[HISS] fluorine interstitial defect in amorphous In-Ga-Zn oxide of metal composition In:Ga:Zn = 1:1:2, site where it relaxes to a fluoride ion in the -1 charge state, F coordinated to two In (2.19, 2.20 Å) and one Zn (2.27 Å), Fermi level at the CBM, referenced to ½F2 (remark: a learned potential made the glass; not checked against measurements; one site in one model): formation energy in charge state -1 = -3.99 eV
[HSE06 (relaxed in HSE06)] oxygen interstitial defect in amorphous In-Ga-Zn oxide of metal composition In:Ga:Zn = 4:1:1, at a site where it sits at charge 0 as a peroxide ion, one O bonded to In at 2.15 and 2.37 Å, the other O to In at 2.15, 2.28 and 2.38 Å, E_F at the CBM, referenced to ½O2 (remark: a learned potential made the glass; not checked against measurements, and a related check on crystals missed; one site in one model; includes a lasting rearrangement of the glass): formation energy in charge state -1 = 0.25 eV, formation energy in charge state -2 = -0.85 eV
[HSE06] oxygen interstitial defect in amorphous In-Ga-Zn oxide of metal composition In:Ga:Zn = 3:2:1, mean over 4 sites with 1 In + 2 Ga around the defect's anion, Fermi level at the conduction band minimum, against ½O2 (remark: a learned potential made the glass; not checked against measurements, and a related check on crystals missed): formation energy in charge state -2 = -1.04 eV
[rev-vdW-DF2] Ti(CH3)Cp adsorbed on Si/Ti-terminated C54-TiSi2(131) (axes a < b < c) (remark: this method missed its lab check): energy of formation from Ti(s), CH4(g) and H2(g) = 2.91 eV